Calculated properties

At the HSEsol+SOC level, Ba1 Li2 Sb2 Sr1 [P-3m1, No. 164] shows a volume of 28.9 Å³/atom.
According to SevenNet-l3i5 (machine-learned potential), Fe2 Pd5 Pt1 [I4/mmm, No. 139] has a volume of 14.8 Å³/atom.
At the r2SCAN+D3(BJ) level, Nb2 Ru1 [P-3m1, No. 164] (pressurized to 4 GPa) shows a volume of 15.9 Å³/atom.
According to BLYP, Ag2 Br4 Cs1 Li1 [I222, No. 23] has a volume of 35.1 Å³/atom.